Calculated properties

Formula & Symmetry & Case & Method & DOS near E$_{F}$ (about ±0.2 eV) [states/eV per atom] & Mean magnitude of the group velocity on the Fermi surface [10⁵ m/s] & Energy relative to the unstrained structure [meV/atom] & Half-trace of the in-plane stress tensor (compression negative) [GPa] \\
\hline
niobium hemicarbide (Nb$_{2}$C) & P$\bar{3}$m1, #164 & ε$_{biax}$ = +2.25% in the (10$\bar{1}$0) plane, all other strains zero & PBEsol & 0.486 & 2.813 & 22.73 & 11.11 \\